Computed values

Compound  Space group  System  Theory  Remark  Formation energy E$_f$ [eV]
Ta$_2$Hf$_2$Se$_7$Te  Pm, #6  Ta$_\text{i}^{×}$ defect, 24-atom cell, μ$_i$ = μ$_i$(pure element)  r²SCAN+D3(BJ)  -  0.08
SnInNi$_2$  Pmm2, #25  Vac$_\text{In}^{×}$ defect (next to 2 In, 6 Ni and 1 Sn), 24-atom cell, μ$_i$ = μ$_i$(pure element)  r²SCAN+SOC  -  1.81
Mg2Zr2Ti  I4/mmm  neutral Zr interstitial, 65-atom cell, from the pure elements  PBEsol  -  3.02
Mn$_3$Cr$_2$V$_4$  P-3m1, #164  Va$_\text{V}^{×}$ defect (next to 3 Cr, 7 Mn and 4 V), 36-atom cell, μ$_i$ = μ$_i$(pure element)  r²SCAN  -  3.54
Cd$_6$S$_5$Se  C222, #21  Se$_\text{S}^{×}$ defect (site 2 of 3), 24-atom cell, μ$_i$ = μ$_i$(pure element)  r²SCAN  -  0.15
Pb6SeTe5  Pmmm  neutral Te vacancy (site 3 of 3), 24-atom cell, from the pure elements  LDA  doubtful: it includes the strain energy of another functional's geometry  2.44
In4Ga2As3Sb3  Pm  neutral Sb-on-As antisite (site 3 of 3), 24-atom cell, from the pure elements  PET-MAD-S 1.6 (machine-learned potential)  -  0.29
BaSrSiO4  P21/m  neutral O vacancy (site 1 of 3), 28-atom cell, from the pure elements  LDA  doubtful: it includes the strain energy of another functional's geometry  6.30
Ti3NbRu4  P4/mmm  neutral Ti vacancy (site 1 of 2), 32-atom cell, from the pure elements  r²SCAN  doubtful  3.15
Ag$_5$IrSc$_6$  C2/m, #12  Ir$_\text{Ag}^{×}$ defect (site 2 of 3), 36-atom cell, μ$_i$ = μ$_i$(pure element)  r²SCAN+rVV10  doubtful: it includes the strain energy of another functional's geometry  -1.67
SnHfNb2S8  P2/m  neutral S vacancy (next to 1 Hf and 2 Nb), 24-atom cell, from the pure elements  r²SCAN+rVV10  doubtful: it includes the strain energy of another functional's geometry  2.90
ZnCo$_3$Y$_2$Ge$_4$  P-4m2, #115  Vac$_\text{Co}^{×}$ defect (5-fold site), 30-atom cell, μ$_i$ = μ$_i$(pure element)  PBEsol  -  0.56